Simulation summary

| compound | symmetry | system | theory | remark | quadrupole coupling eQVzz/h of ¹⁴N [MHz] | net spin on the atom (in its Voronoi cell) [electrons] |
|---|---|---|---|---|---|---|
| β-silicon nitride | No. 176 | vacancy–hydrogen complex (v_{N}–Hᵢ), charge -3, spin 1/2, on the N site with 3 Si at a mean 1.74 Å, about Cs symmetry, nucleus: N with 3 Si at 1.71 to 1.83 Å, 3.63 Å from the atom with the most spin, mean of 2 alike | r2SCAN on HSE06 geometries | - | -2.25 | 0.045 |
| 2H-aluminum nitride | - | aluminum self-interstitial, charge +2, spin 1/2, about C3v symmetry, nucleus: N with 4 Al at 1.88 to 1.90 Å, 4.72 Å from the atom with the most spin, mean of 3 alike | PBEsol on HSE06 geometries | this charge is never the stable one | 0.10 | 0.005 |